Formula & Space group & System & Method & Remark & Result \\
\hline
RbYOTe & Pmm2 & - & DFT-r2SCAN & - & mean electron effective mass 0.41 electron masses \\
InAl2As3 & Imm2 & - & GW (G0W0 from PBEsol) & - & calculated band gap 1.61 eV \\
Cd$_{2}$SeTe & P3m1 & - & GLLB-SC & - & calculated smallest direct gap 0.704 eV \\
WMoTe$_{4}$ & P$\bar{6}$m2 & P = 4.5 GPa & rev-vdW-DF2 & doubtful & hole mass (harmonic mean over directions) 4.015 m_e \\
TaSi$_{4}$C$_{3}$Ge$_{2}$ & P3m1 & P = 1 GPa & DFT (LDA) & - & density of states within about 0.2 eV of the Fermi level 0.297 states/eV per atom \\
Mo2SeTe3 & Imm2 & - & r²SCAN+rVV10 & doubtful & hole mass (harmonic mean over directions) 1.304 m_e \\
BaPd2CTe & P4mm & - & DFT-PBEsol & - & density of states within about 0.2 eV of the Fermi level 0.405 states/eV per atom \\
orthorhombic nickel germanide & Pnma & +4.5% shear deformation between [001] and [100] & DFT-PBEsol & - & mean distance to the nearest neighbour 2.325 Å; shortest distance from Ge to its first shell of neighbours 2.291 Å; longest distance from Ge to its first shell of neighbours 2.541 Å \\
tetragonal pentatantalum trisilicide & - & +1% biaxial strain in (110), no Poisson relaxation & DFT-r2SCAN & - & density of states within about 0.4 eV of the Fermi level 0.348 states/eV per atom; energy relative to the unstrained cell 5.174 meV/atom; mean in-plane stress, positive in tension 5.154 GPa \\
Sc$_{2}$PCl$_{3}$ & P4/mmm & - & DFT-PBEsol & - & volume 21.9 Å³ per atom \\
AlBN$_{2}$ & Pmc2$_{1}$ & [100] axis strained by +3%, remaining dimensions unchanged & DFT-PBEsol & - & energy relative to the unstrained cell 10.28 meV/atom; uniaxial stress, positive in tension 13.46 GPa \\
Ge$_{3}$S$_{2}$Se & P$\bar{3}$m1 & - & SCAN & - & calculated band gap 0.00 eV \\
AsAlNSb & P3m1 & using the InAlNSb cell parameters & DFT (LDA) & - & calculated band gap 0.00 eV \\
TiTe$_{2}$ (titanium ditelluride) & - & 2D sheet & DFT-PBE & - & mean distance to the nearest neighbour 2.781 Å; height between the outermost atoms 3.489 Å; lattice constant a 3.752 Å; mean distance from the Ti site to its 6 nearest neighbours 2.781 Å \\
CaMn2P2 & P-3m1 & spins ferromagnetic & DFT-PBEsol & - & density of states within about 0.4 eV of the Fermi level 0.724 states/eV per atom; spin polarisation near the Fermi level -1.11 %; largest spin moment on one atom 1.725 μB \\
PtNiSi$_{2}$ & Pmc2$_{1}$ & +3% (100) biaxial strain & SevenNet-l3i5 (machine-learned potential) & - & energy relative to the unstrained cell 12.92 meV/atom; mean in-plane stress, positive in tension 4.838 GPa \\
VWO$_{5}$ & Pnma & - & DFT-r2SCAN & - & calculated gap between filled and empty bands at the mesh's k-points, which can be wider than the band gap (0 if under 0.1 eV) 0.00 eV \\
Ti3AlB & Pm-3m & -2.4% uniaxial strain along [110] & WC & - & density of states within about 0.2 eV of the Fermi level 0.610 states/eV per atom \\
LiNi3O2F6 & P21/c & - & PBE+U & - & lattice constant a 5.537 Å; lattice constant b 4.633 Å; lattice constant c 10.04 Å; β of the conventional cell 96.00 ° \\
HfVTe$_{4}$ & - & 2D sheet & DFT-HSE06 & - & net magnetic moment 0.28 μB per atom \\
GeO & P4/nmm & - & rVV10 & - & volume 15.0 Å³ per atom \\
WMoO$_{5}$ & C2/m & 86% unlike-species pairs, C2/m ordering & DFT-r2SCAN & - & density of states within about 0.4 eV of the Fermi level 0.206 states/eV per atom; spin polarisation near the Fermi level 9.48 %; largest spin moment on one atom 0.907 μB \\
SrLaGaO$_{4}$ (strontium lanthanum gallate) & I4mm & +1.5% biaxial strain in (110), no Poisson relaxation & DFT-PBEsol & doubtful & hole mass (harmonic mean over directions) 2.477 m_e \\
ZrOS & P213 & - & PET-OMat-S+D3(BJ) (machine-learned potential) & - & longitudinal speed of sound in a polycrystal 6.434 km/s; transverse speed of sound in a polycrystal 3.238 km/s; elastic Debye temperature 434.5 K \\